With HSE06, with r2SCAN's spin-orbit correction, we obtain for Ga₅AlAs₆ (gallium aluminum arsenide) [P6₃cm] (light: sun, lifetime: 1, gap: HSE06, bands: semilocal) a calculated band-gap energy (Eg) in the PV cell of 1.41 eV.